DFT results

Q: What does SevenNet-0 (machine-learned potential) give for Zr4HfSiN2 (space group P-6m2)?
A: The lowest ω_opt(Γ) (< 0 if imaginary) is 39.55 cm-1.

Q: What does GGA-PBEsol give for IrAgZnGa (space group F-43m, no. 216)?
A: The lowest ω_opt(Γ) (< 0 if imaginary) is 108.0 cm-1.

Q: What does GGA-PBEsol give for Mg3HfAu4 (space group P4/mmm)?
A: The lowest ω_opt(Γ) (< 0 if imaginary) is 45.42 cm-1.

Q: What does PET-OMAD-S (machine-learned potential) give for RbSbSeTe (space group R3m, no. 160)?
A: The lowest ω_opt(Γ) (< 0 if imaginary) is 54.45 cm-1.